{"compound": "short-circuited Cr(001)/wurtzite AlN(0001)/Cr(001) capacitor", "system": "single-domain slab with 8 cation planes, bcc chromium strained to fit it, atomically abrupt interfaces", "method": "RPBE on r2SCAN+rVV10 geometries", "remark": "the same calculation in HSE06 missed its lab check; sensitive to spin", "φ_Bn at the interface where P points from the electrode into the film [eV]": 1.99, "n-type Schottky barrier with polarisation pointing towards the interface [eV]": 2.02, "p-type SBH (polarization away from the interface) [eV]": 2.35, "φ_Bp at the interface where P points from the film into the electrode [eV]": 2.32}
{"compound": "amorphous SiO2 surface bearing 4.1 OH groups per nm²", "system": "reaction O-H* + O-SiMe2Cl* → (O)2SiMe2* + HCl (later ligand exchange; following O-H* + SiMe2Cl2 → O-SiMe2Cl* + HCl; the grafted Si is bonded to one O of the surface), surface cell area 1.45 nm²", "method": "r2SCAN+rVV10", "remark": "one patch of a glass that a learned potential made", "R(H-Cl) in the transition-state geometry, new bond [Å]": 2.18, "R(Si-O) in the transition-state geometry, new bond [Å]": 2.20, "R(H-O) in the transition-state geometry, new bond [Å]": 1.65, "TS bond length of the shorter of the two O–H bonds that are cleaved [Å]": 0.97, "TS bond length of the longer of the two O–H bonds that are cleaved [Å]": 0.99, "transition-state interatomic distance of the Si–Cl bond broken in the reaction [Å]": 2.26}
{"compound": "cubic cobalt disilicide", "space_group": "Fm-3m", "system": "added Ni atom, having replaced one Co by kick-out, that Co pushed off its site", "method": "r²SCAN", "remark": "not checked against measurements; a lower pair with a displaced host atom isn't counted", "ΔE_f relative to the most stable Ni site (Co-rich limit set by E_f = 0 for a native defect) [eV]": 0.11, "ΔE_f relative to the most stable Ni site (Si-rich limit set by E_f = 0 for a native defect) [eV]": 1.05, "defect formation energy relative to the lowest-energy Ni site, with chemical potentials halfway between their extremes [eV]": 0.58}
{"compound": "a-In–Ga–Zn–O with cation ratio In:Ga:Zn = 3:2:1", "system": "O atom (bonded to 3 In at 2.05 to 2.28 Å), sample 5, generated by quenching, no defect introduced", "method": "r2SCAN with semicore states", "remark": "such values missed their lab check; a learned potential made the glass", "oxygen-17 quadrupolar coupling C_Q [MHz]": 4.94}
{"compound": "amorphous InGaZnO4 quenched at 3 K/ps", "system": "O atom (bonded to 1 In, 1 Ga and 1 Zn; 2.86 Å from the defect) at interstitial H (charge -1; as H on metal; nearest metals In at 1.8 Å, Zn at 2.5 Å, Ga at 2.9 Å, In at 3.1 Å and Ga at 3.1 Å)", "method": "r²SCAN", "remark": "such values missed their lab check; a learned potential made the glass; usually not the lowest form at this charge; includes a lasting rearrangement of the glass", "oxygen-17 quadrupolar coupling C_Q [MHz]": -3.68, "EFG asymmetry parameter η": 0.78}
{"compound": "single Ir atom adsorbed on Fe(100)", "method": "RPBE", "remark": "the same calculation in r2SCAN+rVV10 missed its lab check on barriers", "exchange-mechanism migration barrier of the adatom at the surface [eV]": 0.980}
{"compound": "titanium nitride", "space_group": "Fm-3m", "system": "ordered Mn-for-Ti substitution (1 per 8 Ti sites), neutral Ti7MnN8 cell of symmetry Fm-3m, in tension along [100], other stresses relaxed", "method": "r²SCAN", "transverse strain perpendicular to the loading direction and to [010] at 15% tensile strain [%]": -2.4, "transverse strain perpendicular to the loading direction and to [010] at 17.5% tensile strain [%]": -2.8, "transverse strain perpendicular to the loading direction and to [010] at 20% tensile strain [%]": -3.2}
{"compound": "dissociation of adsorbed AlI into adsorbed Al and I on Al/Rh-terminated RhAl(110) precovered with 7.9 P per nm²", "system": "1.01 nm² surface supercell", "method": "r2SCAN+rVV10//rev-vdW-DF2", "remark": "the same calculation in rev-vdW-DF2 missed its lab check on clean surfaces' barriers; the layer has a lower arrangement that the search missed; the surface itself rearranges; counts from the reactant's rearranged layer; the search may have missed a lower arrangement of the layer", "transition-state energy relative to the gas-phase reactant [eV]": -1.20, "TS energy shift, covered minus clean surface, gas-referenced [eV]": 1.92}